DFT results

compound & symmetry & functional & result \\
\hline
tetragonal Heusler GaMnPt$_2$ & - & r²SCAN & nearest-neighbour Pt–Ga distance 2.71 Å; nearest-neighbour Pt–Mn distance 2.71 Å \\
NiO$_6$Sr$_3$Tl & C2/c & r2SCAN+U & electron m* at 3° relative to the a axis 2.8 mₑ; electron mass parallel to the b-axis 2.9 mₑ; electron mass 3° off the ab-plane normal 43 mₑ \\
AlCaO$_6$ScSi & C2 & r²SCAN & hole mass 18° off the a-axis 9.3 mₑ; m$_h$* (∥ b) 13 mₑ; hole effective mass at 18° from the normal to the ab plane 19 mₑ \\
MgNaSb & P4/nmm & r2SCAN+rVV10 & Bader partial charge averaged over Na sites 0.83 e; Bader partial charge averaged over Mg sites 1.54 e; Bader partial charge averaged over Sb sites -2.37 e \\
Y4Ni4Ga & C2/m & r²SCAN & density of states at the Fermi energy 0.72 per eV per atom \\
C$_{13}$H$_{17}$ClN$_2$O & P-1 & r2SCAN+rVV10 & electron effective mass along a direction 24° from [11−1] 2.9 mₑ; electron effective mass along a direction 6° from [011] 3.9 mₑ; electron m* at 18° relative to the a axis 15 mₑ \\
AlCr2Se4 & Fd-3m & r²SCAN & volume per atom 21.4 A^3/atom \\
Ag$_4$Ba$_2$Ge$_3$Sn & P-4m2 & HSE06 & calculated bandgap energy 0.00 eV \\
YFeGe & I4/mmm & r²SCAN & ⟨ε$_2$^inter⟩ (800–2500 nm) 27 \\
CaCl$_6$Li$_2$Sr & R3 & r2SCAN+SOC & valence-band spin splitting 0.00 meV; spin-orbit-induced spin splitting in the conduction band 0.00 meV \\
YbFe2 & P63/mmc & r²SCAN & magnetic moment per atom 0.00 μ_B/atom \\
Ag$_3$Al$_5$Y$_2$ & Ibam & r²SCAN & ħω_p (intraband, unscreened) 4.20 eV; lowest bare plasma energy over all polarisations 4.02 eV; lowest bulk plasmon energy 12.94 eV; opaque-surface solar absorptance α$_{sol}$ 40 %; fraction of daylight transmitted by a 10-nm-thick film 29 %; spectral width of the indefinite-permittivity range 0.00 eV \\